Ga4Ni8Sc2TaZr (space group No. 44) was studied in r2SCAN meta-GGA, where its density of states within about 0.4 eV of the Fermi energy equals 0.573 states/eV per atom and its ScZrNi4Ga2–ScTaNi4Ga2 mixing energy (P-6m2 endmembers as reference) equals 0.542 meV/atom.